Ti4Al5 (I4/mmm, #139) by HSE06 (remark: doubtful: it includes the strain energy of another functional's geometry) -> heat of formation -0.39 eV per atom
RhNi3 (P63/mmc, #194) by r2SCAN-L (remark: doubtful: it includes the strain energy of another functional's geometry) -> heat of formation 0.03 eV per atom
MnIr2Ni6 (P-1, #2) by MACE-MPA-0 (machine-learned potential) (remark: not the ground state) -> heat of formation -0.05 eV per atom
MgCd2Se3 (C2/m, #12) by r2SCAN -> heat of formation -0.91 eV per atom
Ag2GeS3 (Cc, #9) by PBEsol+D3(BJ) (remark: doubtful: it includes the strain energy of another functional's geometry) -> heat of formation -0.25 eV per atom; vs experiment: Ag2GeS3 (Cmc21): formation enthalpy -198 kJ/mol, or -0.342 eV/atom (298 K, EMF)
TaNb7N8 (P-6m2, #187) by optB88-vdW (remark: doubtful: it includes the strain energy of another functional's geometry) -> heat of formation -1.35 eV per atom
Ti2Rh6B (Fm-3m, #225) by PBEsol -> heat of formation -0.71 eV per atom
Ag3PSe4 (Pmn21, #31) by SCAN (remark: doubtful: it includes the strain energy of another functional's geometry) -> heat of formation -0.12 eV per atom
AuAg (Pmma, #51) by r2SCAN+SOC -> heat of formation -0.07 eV per atom; vs experiment: Ag0.5Au0.5 (alloy, Fm-3m): formation enthalpy -0.95 kcal/mol (solid solution)
SnPb3Se2Te2 (Fmm2) by LDA (remark: doubtful: it includes the strain energy of another functional's geometry) -> heat of formation -0.35 eV per atom
Mn2Au3Al (P4mm, #99) by r2SCAN -> heat of formation -0.32 eV per atom
Ti2Cu3Al (P63/mmc, #194) by PBEsol -> heat of formation -0.22 eV per atom